DFT results

With r2SCAN+U, we obtain for tetragonal RbKNpO4 (I4mm) a calculated Eg (direct) of 2.25 eV and a calculated band gap including spin-orbit coupling of 1.49 eV.
With HSE06, we obtain for monoclinic CoO2 (C2/m) a calculated Eg (direct) of 2.82 eV.
Calculations on monoclinic CaBi(BF4)F6 (P21/c) with r2SCAN yield a calculated Eg (direct) of 3.64 eV and a calculated band gap including spin-orbit coupling of 3.67 eV.
Calculations on RbFe3P3O8F6 (C2/c) with HSE06 yield a calculated Eg (direct) of 3.83 eV.
With HSE06, we obtain for Bi4CoS7 (C2/m) a calculated Eg (direct) of 1.80 eV.
Calculations on hexagonal GdScO3 (P63/mmc) with HSE06 yield a calculated Eg (direct) of 4.81 eV.
With r2SCAN+rVV10, we obtain for C4H4ClN3 (P21/c) a calculated Eg (direct) of 3.84 eV.
Calculations on MnFe3Nb8O24 (P1) with HSE06 yield a calculated Eg (direct) of 2.40 eV.
Calculations on Na5CrCl8 (Cmmm) with HSE06 yield a calculated Eg (direct) of 4.37 eV.
With HSE06, we obtain for monoclinic SrCuF5 (C2/c) a calculated Eg (direct) of 3.53 eV.
With HSE06, we obtain for cubic Cu3Mn4O12 (Im-3) a calculated Eg (direct) of 0.95 eV.
With r2SCAN+rVV10, we obtain for CaIn2P2 (R-3m) a calculated Eg (direct) of 1.02 eV.
Calculations on Rb2Nb3O5Cl7 (C2/c) with HSE06 yield a calculated Eg (direct) of 3.71 eV and a calculated band gap including spin-orbit coupling of 3.69 eV.
With HSE06, we obtain for triclinic Mn(PO4)(OH) (P-1) a calculated Eg (direct) of 2.66 eV.
Calculations on trigonal Rb3Cu2ZnF9 (P-3m1) with HSE06 yield a calculated Eg (direct) of 3.22 eV.
With HSE06, we obtain for orthorhombic Ba2TaMoN5 (Cmc21) a calculated Eg (direct) of 2.66 eV, a calculated band gap including spin-orbit coupling of 2.35 eV and a calculated minimum direct band gap with spin-orbit coupling of 2.61 eV.
Calculations on monoclinic ordered Rb0.5Na0.5PuBr4 (P2/m) with HSE06 yield a calculated Eg (direct) of 3.46 eV.
Calculations on monoclinic CsK3Sb2O5 (Cm) with HSE06 yield a calculated Eg (direct) of 4.10 eV, a calculated band gap including spin-orbit coupling of 4.03 eV and a calculated minimum direct band gap with spin-orbit coupling of 4.08 eV.
With HSE06, we obtain for Ni3Nb(PO4)4 (Pm) a calculated Eg (direct) of 0.15 eV.
Calculations on orthorhombic Li2PdRhF8 (Cmmm) with r2SCAN yield a calculated Eg (direct) of 0.45 eV.
Calculations on monoclinic Rb2Sb4S7 (P21/c) with HSE06 yield a calculated Eg (direct) of 1.95 eV, a calculated band gap including spin-orbit coupling of 1.84 eV and a calculated minimum direct band gap with spin-orbit coupling of 1.92 eV.
Calculations on CdSbO2F (P21/m) with HSE06 yield a calculated Eg (direct) of 3.33 eV, a calculated band gap including spin-orbit coupling of 3.24 eV and a calculated minimum direct band gap with spin-orbit coupling of 3.32 eV.
With HSE06, we obtain for orthorhombic MgScCrS4 (Imma) a calculated Eg (direct) of 2.67 eV.
Calculations on cubic Fr2NaNdBr6 (Fm-3m) with HSE06 (remark: 4f levels left out) yield a calculated Eg (direct) of 5.31 eV, a calculated band gap including spin-orbit coupling of 5.16 eV and a calculated minimum direct band gap with spin-orbit coupling of 5.16 eV.
With HSE06, we obtain for MgPd3O6 (Cmmm) a calculated Eg (direct) of 1.34 eV and a calculated band gap including spin-orbit coupling of 1.33 eV.
With HSE06, we obtain for orthorhombic RbGd2CuSe4 (Cmcm) a calculated Eg (direct) of 1.87 eV.
With HSE06, we obtain for orthorhombic Cs2P2Se6 (Immm) a calculated Eg (direct) of 1.83 eV and a calculated band gap including spin-orbit coupling of 1.81 eV.
Calculations on monoclinic HgPuV2O8 (C2/m) with HSE06 yield a calculated Eg (direct) of 3.21 eV.
With HSE06, we obtain for LiMgBeH5 (C2/c) a calculated Eg (direct) of 5.53 eV and a calculated band gap including spin-orbit coupling of 4.92 eV.
Calculations on TlNiSO4 (P21/m) with HSE06 yield a calculated Eg (direct) of 2.22 eV and a calculated band gap including spin-orbit coupling of 1.89 eV.
Calculations on tetragonal CuCo2O4 (I41/amd) with HSE06 yield a calculated Eg (direct) of 2.61 eV. Experimentally, CuCo2O4 (spinel, Fd-3m) has an optical gap of 1.38 eV (powder, direct transition, 32 nm crystallites, diffuse reflectance).
With HSE06, we obtain for monoclinic Cs2NaZrI6 (C2/m) a calculated Eg (direct) of 1.25 eV and a calculated band gap including spin-orbit coupling of 1.24 eV.